compound; space group; system; method; change of the net moment by a vacancy [μB]
TaBO4; I41/amd; neutral O vacancy; r²SCAN; 0.00